compound & symmetry & system & functional & remark & result \\
\hline
LaCo3Al2 & P6/mmm & - & WC & - & density of states within about 0.4 eV of the Fermi energy 1.114 states/eV per atom; spin polarization P close to the Fermi level -23.11 %; maximum local spin moment 0.252 μB \\
ZrCuGaSn & P-1 & - & GGA-PBEsol & - & density of states within about 0.4 eV of the Fermi energy 0.361 states/eV per atom; maximum phonon frequency at Γ (simulation cell) 246.5 1/cm \\
FeRh$_4$ & I4/m, No. 87 & - & HISS & not the ground state & density of states within about 0.4 eV of the Fermi energy 0.462 states/eV per atom; spin polarization P close to the Fermi level -61.85 %; maximum local spin moment 3.596 μB \\
Ni2Li & P-3m1 & - & r2SCAN meta-GGA & - & density of states within about 0.4 eV of the Fermi energy 0.930 states/eV per atom; spin polarization P close to the Fermi level -69.46 %; maximum phonon frequency at Γ (simulation cell) 570.0 1/cm; maximum local spin moment 0.668 μB \\
ZrIr$_2$Ga & I4/mmm, No. 139 & - & GGA-PBEsol & - & density of states within about 0.4 eV of the Fermi energy 0.271 states/eV per atom; maximum phonon frequency at Γ (simulation cell) 273.5 1/cm \\
V$_3$Pd$_2$ & I4/mmm, No. 139 & - & HSE06 hybrid DFT & - & density of states within about 0.4 eV of the Fermi energy 0.591 states/eV per atom; maximum phonon frequency at Γ (simulation cell) 345.0 1/cm \\
Zr$_3$V$_3$C$_5$N & P4/mmm, No. 123 & on the lattice of Ti3V3C5N & GGA-PBEsol & - & density of states within about 0.4 eV of the Fermi energy 0.431 states/eV per atom \\
Y$_3$PdLiAg & I4/mmm, No. 139 & - & SCAN & - & density of states within about 0.4 eV of the Fermi energy 0.716 states/eV per atom \\
AlB$_6$N$_4$P$_3$ & R3m, No. 160 & +3% biaxial strain in the (0001) plane & GFN1-xTB (tight binding) & - & density of states within about 0.4 eV of the Fermi energy 0.021 states/eV per atom; energy difference ΔE with respect to the unstrained lattice 22.91 meV per atom; ⟨σ$_∥$⟩ (tension positive) 12.53 GPa \\
Ba4Pt4Zn3Cd & Imm2 & - & BEEF-vdW & - & density of states within about 0.4 eV of the Fermi energy 0.442 states/eV per atom; enthalpy of mixing ΔH$_{mix}$ from the P63/mmc end members BaPtZn and BaPtCd 4.054 meV per atom \\
Rh$_5$Au$_4$ & I4/mmm, No. 139 & - & r2SCAN meta-GGA & - & density of states within about 0.4 eV of the Fermi energy 1.420 states/eV per atom; maximum phonon frequency at Γ (simulation cell) 200.1 1/cm \\
Ga$_4$Al$_2$SbAs$_5$ & C2, No. 5 & - & HISS & - & density of states within about 0.4 eV of the Fermi energy 0.271 states/eV per atom \\
Sc$_2$Co$_2$RuIr & C2/m, No. 12 & - & GGA-PBEsol & - & density of states within about 0.4 eV of the Fermi energy 1.085 states/eV per atom; spin polarization P close to the Fermi level -11.85 %; shear modulus (VRH average) 70.79 GPa; polycrystalline Young's modulus (Hill) 189.5 GPa; maximum phonon frequency at Γ (simulation cell) 312.0 1/cm; maximum local spin moment 0.351 μB \\
Zn$_2$Sn$_2$Bi$_3$As & C2, No. 5 & - & optB88-vdW & - & density of states within about 0.4 eV of the Fermi energy 0.127 states/eV per atom \\
Pd$_5$Ge$_7$ & I4mm, No. 107 & - & HSE06 hybrid DFT & - & density of states within about 0.4 eV of the Fermi energy 0.297 states/eV per atom \\
Ba$_4$Pd$_4$Te$_3$Se & Imm2, No. 44 & - & GAM & - & density of states within about 0.4 eV of the Fermi energy 0.062 states/eV per atom; enthalpy of mixing ΔH$_{mix}$ from the P63/mmc end members BaPdTe and BaPdSe 4.389 meV per atom \\